Computed values

Crystal & System & Theory & Remark & Result \\
\hline
(2×1)-reconstructed Si(100) surface with each dimer capped by one NH2 and one H and all NH2 on the same side of the row & band of the wag of NH2 bonded to Si (mixed with the Si-N stretch of NH2 bonded to Si; 4 modes per cell), computational cell 1.2 nm² in area & GGA-PBEsol & not checked against measurements; rough, from few k-points & infrared intensity (per cell, summed over both in-plane directions) 910 km/mol \\
(2×1)-reconstructed Ge(100) surface with each dimer capped by one OH and one H and all OH on the same side of the row & band of the bend of OH bonded to Ge (3 modes per cell) at the reacting site before the step O-H* + MoO2Cl2 → O-MoO2Cl* + HCl, computational cell 1.3 nm² in area & rev-vdW-DF2 & not checked against measurements & infrared intensity (per cell, field normal to the surface) 92 km/mol \\
β-Si3N4(0001) (NH2: 6.0 nm⁻², NH: 6.0 nm⁻²) & band of the antisymmetric deformation of CH3 bonded to Si (4 modes per cell) at the reacting site after the step N-H* + SiMe3(NMe2) → N-SiMe2(NMe2)* + CH4, computational cell 1.5 nm² in area & GGA-PBEsol & not checked against measurements; the product may have lower forms; rough, from few k-points & infrared intensity (per cell, summed over both in-plane directions) 12 km/mol \\
bare AlN(10-10) & band of the rock of CH3 bonded to Si (mixed with the rock of CH3 bonded to Al and Si; the 2nd highest in wavenumber of 3 such; 2 modes per cell) at the reacting site after the step SiMe3(NMe2) → SiMe3* + NMe2*, 0.9 nm² cell & GGA-PBEsol & not checked against measurements; the product may have lower forms; rough, from few k-points & infrared intensity (per cell, summed over both in-plane directions) 590 km/mol \\
hydroxylated α-Al2O3(0001) surface with 15.3 bridging OH groups per nm² & band of the antisymmetric deformation of CH3 bonded to Si (6 modes per cell) at the reacting site after the step O-H* + SiMe3(NMe2) → O-SiMe3* + HNMe2, computational cell 1.4 nm² in area & GGA-PBEsol & not checked against measurements; the product may have lower forms & infrared intensity (per cell, field normal to the surface) 8.0 km/mol \\
Q³ α-cristobalite SiO2(101) surface (4.9 SiOH nm⁻²) & band of the Si-O stretch of OH bonded to Si (mixed with the motion of the slab's own bonds; the higher in wavenumber of 2 such; one mode per cell) at the reacting site before the step O-Hf(C5H5)(NMe2)2* → O-HfH(C5H5)(NMe2)* + MeN=CH2 (earlier: HfCp(NMe2)3 binds at O-H and loses NMe2 as HNMe2), computational cell 1.6 nm² in area & GGA-PBEsol & not checked against measurements & infrared intensity (per cell, field normal to the surface) 22 km/mol \\
clean Si0.25Ge0.75(001)-2×1 & band of the rock of SiH3 bonded to Si (2 modes per cell) at the reacting site after the step Si2H6(g) → Si2H5* + H* (at the two atoms of one dimer (bare Si and bare Si)), computational cell 2.5 nm² in area & GGA-PBEsol & not checked against measurements; the product may have lower forms; rough, from few k-points & infrared intensity (per cell, summed over both in-plane directions) 260 km/mol \\
GaN(0001) with a full mixed monolayer on the first-layer Ga atoms (75% NH2, 25% NH3) & band of the wag of NH2 bonded to Ga (mixed with the rock of NH2 bonded to Ga; the highest in wavenumber of 3 such; 6 modes per cell), computational cell 1.0 nm² in area & r2SCAN+rVV10 & not checked against measurements; the slab has an unscreened polarization field & infrared intensity (per cell, field normal to the surface) 59 km/mol \\
hydroxylated (-111)-oriented monoclinic ZrO2 surface with 4.5 × 10¹⁴ bridging OH/cm² & band of the rock of CH3 bonded to Si (mixed with the antisymmetric Si-C stretch of CH3 bonded to Si; the 2nd highest in wavenumber of 3 such; 2 modes per cell) at the reacting site after the step O-H* + SiMe3(NMe2) → O-SiMe3* + HNMe2, computational cell 1.3 nm² in area & GGA-PBEsol & not checked against measurements; the product may have lower forms & infrared intensity (per cell, field normal to the surface) 0.0 km/mol \\
amorphous HfO2 surface model (OH coverage = 6.7 nm⁻²) & band of the bend of OH bonded to Hf (mixed with the bend of OH bonded to two Hf; the higher in wavenumber of 2 such; one mode per cell), computational cell 1.2 nm² in area & GGA-PBEsol & not checked against measurements; one small patch, and a learned potential made the glass; rough, from few k-points & infrared intensity (per cell, summed over both in-plane directions) 67 km/mol \\
bare (110)-oriented W & band of the in-plane vibration of H bonded to three W (the lower in wavenumber of 2 such; one mode per cell) at the reacting site before the step Cl* + H* → HCl (earlier: HCl dissociates at a bond to H), computational cell 1.1 nm² in area & GGA-PBEsol & not checked against measurements & infrared intensity (per cell, field normal to the surface) 0.0 km/mol \\
hydroxylated wurtzite ZnO(0001), with 5.6 bridging OH per nm² & band of the skeletal bend at Mo bonded to Cl and four O (mixed with the Zn-O stretch of OH bonded to Mo and Zn; the lower in wavenumber of 2 such; one mode per cell) at the reacting site after the step O-H* + MoO2Cl2 → O-MoO2Cl* + HCl, 1.1 nm² cell & r2SCAN+rVV10 & not checked against measurements; the slab has an unscreened polarization field; the product may have lower forms & infrared intensity (per cell, field normal to the surface) 4.5 km/mol \\
Mo(110), with half a layer of O in threefold hollows (2×1) & band of the antisymmetric Mo-O stretch of O bonded to three Mo (the lower in wavenumber of 2 such; 8 modes per cell), 1.1 nm² cell & rev-vdW-DF2 & not checked against measurements & infrared intensity (per cell, field normal to the surface) 3.7 km/mol \\